{"formula": "BaY2Se3", "sg": "#164", "case": "17% unlike-species pairs, P3m1 ordering", "xc": "DFT (r2SCAN)", "ΔEf [eV/atom]": -2.11}
{"formula": "Ag2Cu3Al5", "sg": "#8", "case": "(100) in-plane biaxial strain of -2.4%, no out-of-plane cell relaxation", "xc": "DFT (r2SCAN)", "remark": "doubtful", "strain energy Es [meV atom⁻¹]": 15.74}
{"formula": "PtCu3Al4", "sg": "#229", "xc": "OFR2", "ΔEf [eV/atom]": -0.39}
{"formula": "PuGa", "sg": "#65", "xc": "r²SCAN-L", "density of states within about 0.4 eV of the Fermi energy [states/eV per atom]": 1.860, "degree of spin polarisation around EF [%]": 72.81, "maximum local spin moment [μB]": 5.369}
{"formula": "Pd2NiSn", "sg": "#123", "xc": "hybrid DFT (HSE06)", "single-crystal elastic constant C33 [GPa]": 243.3, "single-crystal elastic constant C44 [GPa]": 73.72, "isotropic Poisson ratio (VRH)": 0.325, "vL (polycrystal) [km/s]": 4.862, "transverse acoustic velocity vT in polycrystalline form [km/s]": 2.474, "Debye temperature from elastic constants [K]": 335.5}
{"formula": "Si9C7", "sg": "#156", "case": "P = 8 GPa", "xc": "hybrid DFT (HSE06)", "density of states within about 0.4 eV of the Fermi energy [states/eV per atom]": 0.132}
{"formula": "Ir2Sn2SeS", "sg": "#7", "case": "-2.4% biaxial strain parallel to (010)", "xc": "DFT (PBEsol)", "theoretical min. direct gap [eV]": 0.893}
{"formula": "SnReS4", "sg": "C2/m", "xc": "DFT (PBEsol)", "density of states within about 0.2 eV of the Fermi energy [states/eV per atom]": 0.668, "degree of spin polarisation around EF [%]": 43.06, "maximum local spin moment [μB]": 1.009}
{"formula": "CrInAl2", "sg": "#139", "xc": "DFT (r2SCAN)", "magnetic moment [μB per atom]": 0.00}
{"formula": "RhSn2", "sg": "#140", "case": "+1% biaxial strain parallel to (110)", "xc": "BLYP", "density of states within about 0.2 eV of the Fermi energy [states/eV per atom]": 0.420}
{"formula": "Sc4Ge2N", "sg": "#139", "xc": "PBEsol+SOC", "theoretical VBM–CBM gap [eV]": 0.00}
{"formula": "C4H12I4N2", "sg": "#2", "xc": "DD-r²SCANH", "theoretical min. direct gap [eV]": 3.877}